DFT results

compound	space group	system	theory	remark	result
Bi2Al4O9	Pbam, orthorhombic	Ge-on-Bi substitution (Ge_Bi), 1 in every 4 substituted	PBEsol+U	doubtful	calculated maximum gap around the Fermi energy 1.285 eV
Ag2CuAl2	R3m, rhombohedral	-	SevenNet-l3i5 (machine-learned potential)	-	atomic volume 16.0 Å3/atom